First-principles data

At the PBEsol level, cadmium metatantalate (CdTa2O6) in #12 shows a mean distance from the Ta site to its 4 nearest neighbours of 1.915 Å.